Relaxed structures from a DFT study of these cases:
- a Si dangling bond (backed by three N) with added Br near the interface of Si3N4 on the polar faces of GaN
- a Si dangling bond (backed by three N) near the interface of Si3N4 on the polar faces of GaN

They can include metastable forms and reference structures, such as a clean host or a free molecule. Learned potentials proposed many of the starting structures, and made any amorphous part.

A periodic cell (BrGa75H20N146Si50), relaxed in HSE06:
292
Lattice="11.4786 0 0 -0.4415 11.4701 0 -0.2932 -0.2245 23.9293" pbc="T T T"
H 7.235 10.253 0.044
N 10.169 1.245 0.464
N 0.015 6.635 0.53
N 9.159 4.417 0.674
N 6.99 1.967 0.83
N 6.135 4.976 0.789
N 10.541 9.647 0.8
N 4.313 11.105 0.821
N 1.69 0.441 0.87
N 3.828 2.721 0.873
N 0.748 3.575 0.854
N 3.047 5.775 0.911
N 2.162 8.871 0.866
N 8.302 7.373 0.952
N 7.425 10.402 1.023
N 5.25 8.108 1.171
Ga 8.731 2.508 1.267
Ga 9.226 10.972 1.331
Ga 0.406 1.683 1.383
Ga 5.688 3.174 1.441
Ga 10.931 4.885 1.418
Ga 4.742 6.343 1.43
Ga 1.783 7.04 1.373
Ga 10.121 7.854 1.36
Ga 0.844 10.188 1.41
Ga 6.543 0.264 1.474
Ga 3.379 0.9 1.486
Ga 2.577 4.097 1.499
Ga 7.834 5.586 1.477
Ga 3.94 9.323 1.536
Ga 6.952 8.612 1.598
N 8.798 2.509 3.282
N 10.959 4.836 3.34
N 10.112 7.847 3.322
N 9.222 10.947 3.31
N 6.538 0.197 3.426
N 3.472 0.958 3.43
N 0.354 1.745 3.353
N 5.655 3.253 3.393
N 2.558 3.998 3.435
N 7.875 5.551 3.396
N 4.799 6.278 3.444
N 1.686 7.094 3.366
N 0.804 10.131 3.381
N 7.044 8.626 3.529
N 3.872 9.402 3.484
Ga 1.682 0.452 3.996
Ga 10.091 1.239 3.998
Ga 7.014 1.993 3.969
Ga 3.898 2.74 4.042
Ga 0.794 3.512 4.004
Ga 9.206 4.272 3.987
Ga 6.099 5.027 4.036
Ga 3.019 5.806 3.993
Ga -0.051 6.604 4.019
Ga 8.358 7.337 4.032
Ga 5.226 8.087 3.987
Ga 2.112 8.869 4.04
Ga 10.524 9.649 3.981
Ga 7.463 10.428 4.026
Ga 4.342 11.165 4.08
N 7.014 1.986 5.945
N 9.219 4.268 5.941
N 10.528 9.643 5.946
N 1.69 0.454 5.972
N 10.097 1.22 5.966
N 3.905 2.742 5.994
N 0.807 3.505 5.962
N 6.126 5.022 5.981
N 3.014 5.799 5.965
N -0.067 6.575 5.97
N 8.354 7.332 5.977
N 5.23 8.093 5.974
N 2.122 8.869 5.993
N 7.461 10.42 5.982
N 4.35 11.167 6.026
Ga 6.567 0.208 6.604
Ga 3.449 0.963 6.622
Ga 0.383 1.727 6.62
Ga 8.768 2.489 6.586
Ga 5.678 3.24 6.594
Ga 2.576 4.02 6.597
Ga 10.98 4.783 6.588
Ga 7.89 5.546 6.567
Ga 4.789 6.303 6.571
Ga 1.711 7.079 6.592
Ga 10.106 7.873 6.6
Ga 7.002 8.617 6.551
Ga 3.904 9.362 6.588
Ga 0.809 10.147 6.618
Ga 9.22 10.907 6.613
N 8.77 2.489 8.544
N 10.995 4.776 8.544
N 7.891 5.554 8.509
N 4.798 6.278 8.533
N 1.72 7.076 8.539
N 7.01 8.619 8.509
N 3.902 9.348 8.543
N 6.56 0.189 8.57
N 3.451 0.958 8.58
N 0.397 1.716 8.598
N 5.676 3.228 8.551
N 2.58 4.005 8.56
N 10.117 7.895 8.555
N 0.824 10.141 8.594
N 9.226 10.899 8.579
Ga 9.211 4.291 9.127
Ga 6.136 5.013 9.141
Ga -0.052 6.585 9.121
Ga 8.341 7.346 9.109
Ga 5.249 8.072 9.104
Ga 10.097 1.217 9.184
Ga 7.005 1.973 9.179
Ga 3.904 2.74 9.201
Ga 0.836 3.501 9.228
Ga 3.027 5.788 9.171
Ga 2.145 8.849 9.194
Ga 7.451 10.384 9.173
Ga 4.329 11.133 9.155
Ga 1.717 0.432 9.271
Ga 10.557 9.666 9.27
N -0.061 6.607 11.041
N 8.357 7.361 11.032
N 5.272 8.033 11.043
N 10.08 1.224 11.128
N 9.207 4.325 11.058
N 6.156 4.979 11.103
N 3.022 5.782 11.121
N 4.295 11.085 11.097
N 7.01 1.957 11.154
N 3.909 2.743 11.161
N 0.829 3.503 11.232
N 2.164 8.813 11.163
N 7.442 10.381 11.155
N 1.738 0.406 11.261
N 10.575 9.722 11.316
Ga 10.968 4.846 11.646
Ga 6.49 0.152 11.689
Ga 8.794 2.546 11.686
Ga 5.679 3.213 11.736
Ga 7.885 5.611 11.714
Ga 4.811 6.252 11.672
Ga 10.104 7.876 11.714
Ga 7.014 8.57 11.688
Ga 3.961 9.27 11.687
Ga 0.366 1.684 11.836
Ga 1.676 7.021 11.751
Ga 9.148 10.979 11.833
Ga 3.509 0.95 11.851
Ga 2.604 4.033 11.879
Ga 0.952 10.082 11.975
H 3.753 1.116 13.437
H 0.238 1.434 13.38
N 6.119 0.039 13.53
N 9.014 2.917 13.538
N 10.813 5.172 13.593
N 8.105 5.75 13.644
N 5.01 6.101 13.577
N 10.016 7.791 13.611
N 7.013 8.257 13.585
N 1.404 7.072 13.673
N 4.127 8.673 13.662
N 2.921 4.233 13.765
N 9.054 -0.026 13.929
N 5.577 3.144 13.875
H -0.003 4.498 13.998
H 4.28 9.616 14.043
N 1.672 9.731 13.995
H 6.538 3.43 14.092
Si 9.178 4.54 14.072
Si 8.428 7.401 14.143
Si -0.207 6.811 14.247
Si 5.528 7.6 14.189
Si 4.52 4.635 14.286
Si 2.48 8.216 14.345
H 0.415 2.549 14.423
H 9.333 10.921 14.46
Si 5.655 1.374 14.562
Si 6.978 11.201 14.579
Si 8.89 1.689 14.703
N 0.534 3.284 15.122
Si 2.13 3.849 15.229
N 7.299 1.391 15.256
Si 1.03 10.497 15.303
N 1.632 0.704 15.572
N 9.207 4.245 15.733
N 10.803 10.555 15.708
N 8.506 7.903 15.839
N 4.71 0.531 15.896
N 10.141 1.738 15.923
N 3.328 2.794 15.906
N 3.059 7.602 15.897
N 5.758 7.701 15.92
N 6.602 10.215 15.895
N 4.565 4.956 15.997
N -0.405 6.785 16.004
Si 10.618 3.38 16.16
Si -0.022 0.729 16.279
Si 3.095 1.208 16.316
N 1.808 5.176 16.326
H 9.043 5.018 16.364
Si 7.093 8.649 16.419
Si 3.252 5.987 16.543
Si 9.811 7.592 16.898
Si 4.431 7.975 16.907
Si 5.325 10.945 16.865
H 6.302 2.223 17.043
Si 4.397 3.543 17.016
N 1.399 9.826 16.957
Si 0.412 5.71 17.15
Si -0.279 10.134 17.337
N 4.208 9.616 17.424
N 11.031 4.181 17.592
N 5.583 2.498 17.713
H 6.773 6.097 17.804
N -0.025 0.277 18.017
N 2.644 1.315 17.968
N 3.943 6.667 18.025
N 10.322 8.899 17.97
Si 2.605 9.374 17.977
N 6.832 0.199 18.132
N 9.366 6.429 18.071
N 7.131 8.888 18.121
H 1.913 0.671 18.251
N 3.375 4.042 18.295
H 8.748 2.059 18.639
N 0.565 6.741 18.573
Si 7.875 6.024 18.779
Si 7.422 10.473 18.851
Si 2.635 2.678 19
Si 9.993 3.88 19.01
Si 5.871 1.343 19.099
N 9.656 2.187 19.074
N 8.286 4.429 19.284
Si 3.909 5.365 19.256
Si 10.431 0.702 19.426
Si 10.526 6.507 19.366
N 2.116 8.821 19.512
N 9.039 10.718 19.453
Si 6.528 8.281 19.674
Si 10.108 9.299 19.669
N 4.936 0.023 19.892
N 1.212 2.952 19.957
N 5.364 4.701 20.021
N 10.848 4.952 20.046
Si 1.571 7.163 19.954
N 4.894 8.443 20.04
N 3.738 2.294 20.219
N 2.428 5.672 20.189
N 7.427 6.935 20.201
H 4.163 7.778 20.154
N 9.864 7.764 20.312
N 6.735 9.914 20.304
N 6.425 2.393 20.383
Si 7.058 4.008 20.378
N 2.106 0.295 20.55
Si 1.004 4.574 20.595
N -0.048 9.862 20.686
Si 4.924 3.235 20.84
Si 4.884 9.998 20.788
Si 1.7 10.059 20.75
Si 3.733 0.709 20.857
Si 1.113 1.583 21.101
N 10.985 0.931 21.163
H -0.421 10.692 21.167
N 0.682 7.305 21.527
Si 8.648 7.4 21.467
H 0.164 8.182 21.473
N 3.185 9.982 21.718
Si 7.313 10.177 21.926
N 7.317 4.308 22.127
N 8.395 0.341 22.167
N 0.707 4.807 22.301
N 9.497 6.033 22.344
N 8.23 8.805 22.289
Br 5.152 6.689 22.419
N 5.589 10.316 22.382
H 7.587 0.862 22.52
N 4.071 0.956 22.512
Si 9.812 1.278 22.542
N 10.099 3.039 22.53
N 4.554 3.586 22.462
N 1.663 2.313 22.561
Si -0.209 6.218 22.652
Si 8.932 4.4 22.83
Si 5.785 4.671 22.996
Si 4.089 10.861 23.021
Si 3.409 2.404 23.092
Si 0.355 3.35 23.072
H 10.18 9.407 23.711
H 1.957 8.649 23.78
H 7.921 7.291 23.875

A periodic cell (BrGa75H20N146Si50), relaxed in HSE06:
292
Lattice="11.4786 0 0 -0.4415 11.4701 0 -0.2932 -0.2245 23.9293" pbc="T T T"
H 7.291 10.23 0.032
H 5.314 8.229 0.091
N 10.165 1.232 0.447
N 0.033 6.629 0.533
N 9.188 4.404 0.681
N 6.995 1.959 0.822
N 3.844 2.704 0.834
N 0.771 3.565 0.829
N 6.147 4.942 0.8
N 10.539 9.634 0.797
N 4.306 11.079 0.77
N 1.687 0.429 0.866
N 3.063 5.775 0.92
N 8.3 7.361 0.949
N 2.172 8.861 0.865
N 7.433 10.392 1.018
N 5.267 8.136 1.099
Ga 8.743 2.495 1.257
Ga 9.239 10.975 1.328
Ga 6.536 0.253 1.44
Ga 0.407 1.682 1.362
Ga 10.96 4.873 1.412
Ga 4.759 6.275 1.447
Ga 1.783 7.03 1.377
Ga 10.137 7.837 1.355
Ga 0.837 10.181 1.405
Ga 3.38 0.894 1.456
Ga 5.686 3.139 1.455
Ga 2.589 4.076 1.472
Ga 7.861 5.559 1.476
Ga 7.029 8.627 1.645
Ga 3.894 9.373 1.575
N 0.358 1.743 3.34
N 8.8 2.503 3.275
N 10.971 4.831 3.335
N 10.11 7.843 3.32
N 9.223 10.94 3.309
N 6.536 0.189 3.403
N 3.479 0.947 3.409
N 5.654 3.252 3.397
N 2.572 3.995 3.416
N 7.881 5.548 3.394
N 4.822 6.31 3.419
N 1.693 7.091 3.366
N 0.811 10.123 3.377
N 7.023 8.616 3.534
N 3.896 9.379 3.48
Ga 1.684 0.451 3.991
Ga 10.097 1.238 3.999
Ga 7.019 1.987 3.968
Ga 3.897 2.73 4.044
Ga 0.805 3.509 4.002
Ga 9.217 4.264 3.988
Ga 6.108 5.025 4.039
Ga 3.025 5.803 3.989
Ga -0.049 6.598 4.024
Ga 8.365 7.327 4.047
Ga 10.529 9.645 3.987
Ga 7.463 10.437 4.036
Ga 5.23 8.085 4.08
Ga 2.111 8.861 4.051
Ga 4.348 11.169 4.085
N 7.011 1.984 5.939
N 9.218 4.271 5.939
N 10.527 9.645 5.946
N 1.689 0.456 5.966
N 10.096 1.222 5.962
N 3.902 2.741 5.99
N 0.81 3.51 5.958
N 6.119 5.029 5.977
N 3.021 5.803 5.956
N -0.066 6.579 5.97
N 8.35 7.338 5.982
N 5.228 8.094 6.013
N 2.125 8.873 5.993
N 7.456 10.419 5.982
N 4.346 11.165 6.022
Ga 6.562 0.21 6.618
Ga 3.444 0.965 6.635
Ga 0.382 1.731 6.628
Ga 8.766 2.49 6.591
Ga 5.675 3.24 6.599
Ga 2.576 4.023 6.606
Ga 10.981 4.786 6.597
Ga 7.888 5.547 6.577
Ga 4.784 6.296 6.608
Ga 1.712 7.08 6.604
Ga 10.108 7.876 6.614
Ga 7.007 8.623 6.587
Ga 3.894 9.371 6.622
Ga 0.806 10.152 6.631
Ga 9.22 10.912 6.622
N 8.76 2.495 8.542
N 5.668 3.234 8.549
N 10.992 4.788 8.547
N 7.881 5.561 8.511
N 1.717 7.085 8.543
N 6.998 8.626 8.53
N 6.549 0.194 8.575
N 3.445 0.965 8.586
N 0.389 1.727 8.599
N 2.577 4.017 8.563
N 4.789 6.285 8.553
N 10.111 7.903 8.561
N 3.892 9.355 8.56
N 0.815 10.148 8.599
N 9.216 10.908 8.58
Ga 9.207 4.298 9.133
Ga -0.053 6.598 9.144
Ga 8.335 7.352 9.125
Ga 5.234 8.08 9.144
Ga 10.088 1.227 9.198
Ga 6.995 1.98 9.194
Ga 3.898 2.749 9.219
Ga 0.834 3.512 9.243
Ga 6.128 5.014 9.161
Ga 3.014 5.798 9.203
Ga 2.133 8.857 9.224
Ga 7.445 10.395 9.195
Ga 4.318 11.139 9.182
Ga 1.706 0.441 9.288
Ga 10.547 9.678 9.292
N 8.344 7.373 11.038
N 10.063 1.241 11.136
N 9.2 4.337 11.055
N 6.142 4.981 11.11
N 3.005 5.8 11.146
N -0.06 6.63 11.061
N 5.246 8.043 11.079
N 4.278 11.088 11.115
N 6.994 1.962 11.158
N 3.897 2.754 11.172
N 0.828 3.526 11.237
N 2.145 8.83 11.179
N 7.43 10.392 11.163
N 1.717 0.425 11.266
N 10.553 9.741 11.32
Ga 6.476 0.157 11.71
Ga 8.775 2.562 11.699
Ga 10.961 4.864 11.654
Ga 7.872 5.619 11.715
Ga 4.797 6.247 11.705
Ga 10.091 7.893 11.73
Ga 6.998 8.582 11.703
Ga 3.931 9.277 11.748
Ga 0.352 1.71 11.848
Ga 5.667 3.215 11.774
Ga 1.674 7.049 11.814
Ga 3.49 0.96 11.861
Ga 2.604 4.05 11.918
Ga 9.128 11 11.867
Ga 0.928 10.101 12.007
H 3.751 1.117 13.446
H 0.205 1.512 13.389
N 6.104 0.013 13.541
N 8.95 2.948 13.549
N 10.796 5.193 13.586
N 8.085 5.766 13.629
N 5.012 6.087 13.6
N 9.993 7.809 13.623
N 6.981 8.265 13.59
N 1.395 7.127 13.733
N 4.056 8.669 13.737
N 2.945 4.27 13.792
N 9.025 -0.001 13.933
N 5.574 3.126 13.865
H -0.017 4.53 14.008
N 1.562 9.81 13.951
H 6.541 3.381 14.089
Si 9.156 4.568 14.077
Si 8.4 7.406 14.142
H 4.264 9.601 14.125
Si 5.493 7.595 14.188
Si -0.223 6.831 14.258
Si 4.547 4.635 14.352
H 0.444 2.644 14.455
Si 2.378 8.333 14.472
H 9.318 10.973 14.486
Si 5.6 1.336 14.572
Si 6.957 11.187 14.608
Si 8.838 1.715 14.711
N 0.549 3.387 15.148
Si 0.893 10.592 15.245
N 7.256 1.376 15.276
Si 2.17 3.898 15.259
N 1.521 0.798 15.498
N 9.205 4.319 15.742
N 10.671 10.644 15.672
N 3.362 2.731 15.833
N 8.47 7.852 15.843
N 4.657 0.463 15.889
N 10.1 1.831 15.908
N 5.696 7.642 15.897
N 6.582 10.172 15.9
N -0.396 6.781 16.005
N 4.695 4.818 16.08
Si 10.613 3.454 16.167
N 2.798 8.033 16.156
Si -0.096 0.801 16.274
Si 3.021 1.17 16.268
H 9.047 5.105 16.356
N 1.937 5.246 16.383
Si 7.042 8.592 16.411
Si 9.803 7.58 16.889
Si 4.372 7.92 16.881
N 1.287 10.023 16.881
Si 5.271 10.86 16.895
H 6.404 2.047 17.047
Si 4.523 3.329 16.973
Si 0.486 5.745 17.141
Si 3.429 5.377 17.184
Si -0.362 10.195 17.291
N 4.241 9.575 17.488
N 11.069 4.209 17.605
Si 2.51 9.158 17.579
N 5.68 2.345 17.705
H 6.813 6.05 17.824
N 2.592 1.343 17.915
N 10.305 8.91 17.929
N -0.135 0.313 17.995
N 6.853 0.119 18.146
N 9.399 6.427 18.079
N 4.048 6.683 18.066
N 7.123 8.792 18.116
N 3.479 3.988 18.185
H 2.051 0.599 18.326
N 0.597 6.743 18.57
H 8.747 2.139 18.678
Si 7.927 5.992 18.786
Si 2.667 2.716 18.929
Si 7.39 10.376 18.852
Si 10.069 3.888 19.044
Si 5.912 1.264 19.125
N 9.659 2.208 19.117
N 8.363 4.429 19.336
N 2.1 8.84 19.308
Si 10.38 0.686 19.414
Si 10.566 6.51 19.364
N 8.993 10.679 19.485
Si 10.111 9.294 19.628
Si 6.517 8.155 19.653
Si 4.283 6.278 19.78
N 4.979 -0.068 19.923
Si 1.602 7.258 19.913
N 1.297 3.021 19.96
N 3.804 2.281 20.119
N 5.44 4.847 20.075
N 10.935 4.977 20.069
N 4.883 8.001 20.09
N 2.564 5.853 20.235
N 7.485 6.877 20.222
N 6.413 2.45 20.345
N 9.892 7.77 20.306
N 6.661 9.771 20.289
Si 7.103 4.029 20.403
N 2.139 0.308 20.491
Si 1.13 4.654 20.598
N -0.024 9.88 20.58
Si 1.72 10.051 20.557
Si 4.91 3.337 20.721
Si 4.794 9.748 20.745
Si 3.774 0.714 20.786
Si 1.138 1.593 21.046
N 10.997 0.931 21.136
H -0.379 10.69 21.1
N 0.695 7.351 21.53
Si 8.682 7.378 21.455
H 0.153 8.213 21.482
N 3.149 9.868 21.635
Si 7.266 10.093 21.896
N 8.375 0.279 22.149
N 7.361 4.271 22.17
N 0.779 4.824 22.311
N 8.215 8.754 22.309
N 4.56 3.551 22.402
N 9.537 6.021 22.351
Br 5.13 6.576 22.449
N 5.533 10.131 22.368
H 7.571 0.824 22.474
N 4.064 0.898 22.466
Si 9.813 1.252 22.502
N 1.684 2.293 22.532
N 10.128 3.028 22.524
Si -0.168 6.229 22.63
Si 8.979 4.391 22.834
Si 4.054 10.791 22.939
Si 3.429 2.363 23.041
Si 0.389 3.348 23.036
Si 5.825 4.549 23.006
H 10.175 9.395 23.708
H 1.957 8.647 23.776
H 7.935 7.304 23.871

A periodic cell (BrGa75H20N146Si50, charge +2), relaxed in HSE06:
292
Lattice="11.4786 0 0 -0.4415 11.4701 0 -0.2932 -0.2245 23.9293" pbc="T T T"
H 7.248 10.258 0.003
N 10.166 1.231 0.451
N 0.017 6.612 0.535
N 9.159 4.402 0.678
N 1.693 0.413 0.836
N 6.988 1.958 0.801
N 0.74 3.554 0.85
N 6.144 4.961 0.826
N 5.292 7.93 0.848
N 2.169 8.818 0.807
N 10.546 9.62 0.779
N 4.324 11.064 0.793
N 3.821 2.7 0.879
N 3.044 5.728 0.886
N 8.323 7.33 0.929
N 7.418 10.371 0.991
Ga 8.739 2.482 1.268
Ga 9.238 10.953 1.314
Ga 0.406 1.654 1.37
Ga 10.934 4.861 1.43
Ga 1.774 6.995 1.369
Ga 10.147 7.833 1.364
Ga 3.919 9.291 1.436
Ga 0.848 10.162 1.383
Ga 6.552 0.249 1.455
Ga 3.369 0.87 1.478
Ga 5.673 3.107 1.477
Ga 2.548 4.053 1.511
Ga 7.871 5.554 1.512
Ga 4.707 6.167 1.532
Ga 7.028 8.583 1.546
N 0.36 1.714 3.337
N 8.798 2.484 3.271
N 10.962 4.811 3.342
N 1.692 7.058 3.347
N 10.109 7.825 3.313
N 0.826 10.096 3.35
N 9.224 10.913 3.287
N 6.546 0.173 3.396
N 3.481 0.916 3.412
N 5.654 3.229 3.401
N 2.563 3.971 3.435
N 7.876 5.526 3.407
N 4.809 6.271 3.442
N 7.001 8.581 3.443
N 3.93 9.318 3.358
Ga 1.685 0.422 3.994
Ga 10.095 1.21 3.993
Ga 7.023 1.964 3.982
Ga 0.793 3.479 4.013
Ga 9.216 4.24 4.003
Ga 3.003 5.773 4.022
Ga -0.053 6.579 4.024
Ga 8.358 7.316 4.03
Ga 2.133 8.832 4.006
Ga 10.54 9.627 3.975
Ga 7.464 10.4 4.004
Ga 4.356 11.12 4.041
Ga 3.895 2.701 4.054
Ga 6.113 4.992 4.061
Ga 5.237 8.056 4.064
N 7.016 1.961 5.939
N 9.22 4.249 5.941
N 10.537 9.624 5.928
N 7.463 10.387 5.948
N 1.694 0.431 5.956
N 10.098 1.198 5.951
N 3.908 2.716 5.99
N 0.809 3.483 5.958
N 6.124 5.004 5.983
N 3.022 5.777 5.965
N -0.062 6.558 5.962
N 8.349 7.321 5.959
N 5.236 8.07 5.987
N 2.142 8.849 5.951
N 4.353 11.128 5.981
Ga 6.568 0.179 6.594
Ga 3.455 0.933 6.616
Ga 0.385 1.703 6.623
Ga 8.772 2.466 6.593
Ga 5.68 3.214 6.605
Ga 2.577 3.992 6.609
Ga 10.984 4.764 6.596
Ga 7.895 5.53 6.575
Ga 4.789 6.274 6.602
Ga 1.715 7.065 6.594
Ga 10.11 7.857 6.599
Ga 7.013 8.603 6.577
Ga 3.902 9.346 6.606
Ga 0.818 10.125 6.609
Ga 9.224 10.886 6.606
N 8.771 2.475 8.541
N 10.998 4.765 8.541
N 7.892 5.545 8.505
N 4.799 6.266 8.541
N 1.724 7.066 8.53
N 10.117 7.882 8.544
N 7.012 8.608 8.513
N 3.904 9.336 8.541
N 6.56 0.173 8.553
N 3.457 0.941 8.567
N 0.4 1.701 8.591
N 5.677 3.215 8.55
N 2.582 3.991 8.559
N 0.828 10.124 8.578
N 9.225 10.886 8.565
Ga 9.214 4.28 9.131
Ga -0.05 6.575 9.124
Ga 8.345 7.334 9.118
Ga 5.25 8.061 9.118
Ga 10.099 1.204 9.187
Ga 7.007 1.958 9.183
Ga 3.906 2.724 9.207
Ga 0.837 3.487 9.234
Ga 6.14 4.998 9.153
Ga 3.024 5.775 9.181
Ga 2.144 8.837 9.202
Ga 7.454 10.377 9.181
Ga 4.332 11.123 9.163
Ga 1.72 0.417 9.268
Ga 10.559 9.655 9.267
N -0.059 6.604 11.04
N 8.357 7.358 11.033
N 5.272 8.03 11.048
N 10.081 1.221 11.127
N 9.206 4.323 11.057
N 6.155 4.974 11.107
N 3.021 5.777 11.125
N 4.297 11.081 11.099
N 7.01 1.951 11.153
N 3.908 2.736 11.163
N 0.829 3.499 11.232
N 2.164 8.808 11.164
N 7.442 10.381 11.155
N 1.736 0.401 11.251
N 10.574 9.718 11.306
Ga 10.968 4.843 11.649
Ga 6.489 0.149 11.699
Ga 8.795 2.543 11.689
Ga 5.678 3.207 11.742
Ga 7.885 5.608 11.717
Ga 4.811 6.248 11.676
Ga 10.105 7.874 11.715
Ga 7.015 8.57 11.69
Ga 3.96 9.267 11.693
Ga 0.368 1.679 11.837
Ga 1.676 7.017 11.759
Ga 9.149 10.977 11.835
Ga 3.504 0.944 11.855
Ga 2.604 4.027 11.886
Ga 0.949 10.081 11.972
H 3.734 1.11 13.44
H 0.249 1.44 13.385
N 6.117 0.048 13.541
N 9.013 2.925 13.539
N 10.813 5.18 13.595
N 8.103 5.759 13.645
N 5.008 6.11 13.58
N 10.016 7.8 13.612
N 7.012 8.27 13.588
N 1.405 7.082 13.681
N 4.123 8.682 13.668
N 2.919 4.241 13.774
N 9.054 -0.017 13.933
N 5.575 3.153 13.883
H -0.003 4.508 14.002
H 4.282 9.628 14.042
N 1.666 9.748 13.991
H 6.536 3.443 14.095
Si 9.175 4.549 14.072
Si 8.426 7.409 14.141
Si -0.208 6.82 14.248
Si 5.527 7.61 14.186
Si 4.519 4.646 14.291
Si 2.474 8.236 14.347
H 0.415 2.57 14.434
H 9.334 10.932 14.464
Si 5.663 1.388 14.572
Si 6.98 11.21 14.586
Si 8.891 1.699 14.705
N 0.535 3.3 15.139
Si 2.13 3.866 15.24
N 7.301 1.401 15.266
Si 1.027 10.521 15.296
N 1.638 0.726 15.584
N 9.201 4.261 15.735
N 10.801 10.583 15.703
N 8.503 7.917 15.84
N 4.715 0.554 15.914
N 10.136 1.757 15.932
N 3.332 2.818 15.927
N 3.045 7.638 15.92
N 5.755 7.714 15.92
N 6.605 10.232 15.911
N 4.563 4.985 16.005
N -0.407 6.797 16.01
Si 10.611 3.399 16.166
Si -0.019 0.756 16.276
Si 3.1 1.229 16.328
N 1.811 5.192 16.346
H 9.035 5.041 16.356
Si 7.091 8.661 16.416
Si 3.249 6.014 16.549
Si 9.809 7.61 16.894
Si 4.436 8.001 16.905
Si 5.327 10.966 16.874
H 6.313 2.258 17.048
Si 4.405 3.574 17.022
N 1.392 9.846 16.953
Si 0.407 5.727 17.154
Si -0.284 10.156 17.329
N 4.216 9.631 17.456
N 11.018 4.204 17.603
N 5.604 2.542 17.728
H 6.75 6.131 17.834
N -0.03 0.297 18.018
N 2.657 1.341 17.986
N 3.944 6.7 18.038
N 10.321 8.918 17.966
Si 2.595 9.364 17.954
N 6.842 0.224 18.144
N 9.353 6.458 18.079
N 7.122 8.893 18.128
H 1.932 0.691 18.271
N 3.399 4.07 18.318
H 8.779 2.074 18.547
N 0.557 6.758 18.584
Si 7.869 6.058 18.789
Si 7.422 10.485 18.848
Si 2.628 2.711 19.002
Si 9.983 3.899 19.016
Si 5.893 1.381 19.1
N 9.635 2.206 19.079
N 8.271 4.466 19.309
Si 3.89 5.413 19.265
Si 10.422 0.721 19.413
Si 10.515 6.527 19.366
N 2.126 8.833 19.512
N 9.034 10.732 19.462
Si 6.52 8.291 19.676
Si 10.114 9.32 19.659
N 4.951 0.072 19.904
N 1.194 2.978 19.952
Si 1.557 7.188 19.96
H 4.087 7.866 19.998
N 5.332 4.82 20.133
N 10.829 4.975 20.059
N 4.904 8.416 20.141
N 2.418 5.701 20.208
N 7.412 6.949 20.237
N 3.699 2.352 20.265
N 9.864 7.789 20.317
N 6.726 9.923 20.303
N 6.388 2.468 20.398
Si 7.025 4.073 20.379
N 2.112 0.322 20.551
Si 0.989 4.595 20.591
N -0.041 9.881 20.68
Si 1.703 10.085 20.735
Si 4.888 10.029 20.782
Si 3.734 0.752 20.854
Si 4.892 3.298 20.851
Si 1.107 1.604 21.086
N 10.98 0.953 21.156
H -0.416 10.709 21.162
N 0.679 7.331 21.548
Si 8.652 7.431 21.466
H 0.159 8.208 21.494
N 3.189 10.019 21.711
Si 7.32 10.202 21.91
N 8.387 0.365 22.152
N 7.295 4.373 22.16
N 0.702 4.817 22.304
N 8.219 8.824 22.305
N 9.492 6.055 22.358
N 5.596 10.347 22.383
H 7.579 0.88 22.514
N 4.089 1 22.512
Si 9.811 1.288 22.521
N 10.087 3.054 22.53
N 4.526 3.652 22.492
N 1.654 2.326 22.559
Si -0.209 6.229 22.65
Si 8.95 4.425 22.843
Br 5.096 7.225 22.926
Si 4.093 10.896 22.993
Si 3.374 2.413 23.098
Si 0.345 3.361 23.067
Si 5.836 4.531 23.079
H 1.908 8.583 23.717
H 10.175 9.377 23.69
H 7.996 7.209 23.846
